{"compound": "cubic Sc2NiGa", "space_group": "#225", "method": "r2SCAN", "shear modulus [GPa]": 44, "Young's modulus [GPa]": 115}